DFT results

(101)-oriented alpha-cristobalite SiO₂ with a silanol number of 4.9 OH/nm2 (all single silanols), reaction O-Ge(OMe)3* + Te(SiMe3)2 → O-Ge(OMe)2(Te(SiMe3))* + SiMe3(OMe) (ligand swap with a co-reactant; following O-H* + Ge(OMe)4 → O-Ge(OMe)3* + MeOH; the grafted Ge is bonded to one O of the surface), cell area 1.63 nm²
functional: r2SCAN+rVV10
ZPVE correction to ΔE‡ referenced to the adsorbed reactants: -0.01 eV
vibrational zero-point contribution to the saddle-point energy relative to the reactants at infinite separation: -0.01 eV
zero-point energy correction to the adsorption energy before reaction: 0.00 eV
change in zero-point energy from isolated reactants to isolated products: 0.01 eV